r2SCAN+rVV10 gives CsBeP (C2/m) an electron effective mass of 0.76 m_e.
r2SCAN+rVV10 predicts that trigonal Cd2MgRb3Br9 (P-3m1, trigonal) has an electron effective mass of 0.24 m_e.
r2SCAN+rVV10 predicts that SrErCuTe3 (Cmcm) has an electron effective mass of 0.51 m_e.
r²SCAN gives trigonal AlFeKH6 (P312, trigonal) an electron effective mass of 1.50 m_e.
r²SCAN predicts that tetragonal Sr2LiNTe (P4/mmm, tetragonal) has an electron effective mass of 0.29 m_e.
r2SCAN+rVV10 predicts that orthorhombic BeYCsSe3 (Cmcm, orthorhombic) has an electron effective mass of 0.60 m_e.
r2SCAN+rVV10 predicts that C15H14O2 (P-1) has an electron effective mass of 7.00 m_e.
r2SCAN+rVV10 predicts that triclinic KS6Br (P-1, triclinic) has an electron effective mass of 1.20 m_e.
r²SCAN gives trigonal Rb2TiP2O8 (P-3, trigonal) an electron effective mass of 4.10 m_e.
r²SCAN gives triclinic Sr2Sc2B4O11 (P-1, triclinic) an electron effective mass of 12.00 m_e.
r²SCAN predicts that Li3NpS3 (R-3) has an electron effective mass of 9.60 m_e.
r2SCAN+rVV10 gives orthorhombic HgCs3Br5 (Pnma, orthorhombic) an electron effective mass of 0.67 m_e.
r²SCAN predicts that triclinic Ag3ClF3 (P-1, triclinic) has an electron effective mass of 3.70 m_e.
r2SCAN+rVV10 predicts that triclinic C2H18N18 (P-1, triclinic) has an electron effective mass of 11.00 m_e.
r²SCAN gives CuGaO2 (Pna21) an electron effective mass of 0.76 m_e.
r²SCAN predicts that Rb2Np3O8(TeO3)2 (P-1) has an electron effective mass of 15.00 m_e.
r²SCAN gives La2ZrS5 (Pnma) an electron effective mass of 0.86 m_e.
r2SCAN+U gives Na2U(PO4)2 (P-3) an electron effective mass of 17.00 m_e.
r2SCAN+U predicts that monoclinic VBO3 (P2_1/m, monoclinic) has an electron effective mass of 6.70 m_e.
r2SCAN+rVV10 gives monoclinic TaRbS3 (P2_1/m, monoclinic) an electron effective mass of 0.54 m_e.
r²SCAN gives tetragonal RbCs2F3 (I4/mmm, tetragonal) an electron effective mass of 0.45 m_e.
r²SCAN gives γ-UO3 (I4_1/amd, tetragonal) an electron effective mass of 11.00 m_e.
r2SCAN+rVV10 gives alpha-SnPbF4 an electron effective mass of 0.67 m_e.
r2SCAN+rVV10 gives KC6HO4Cl2·2H2O (P21/c) an electron effective mass of 2.60 m_e.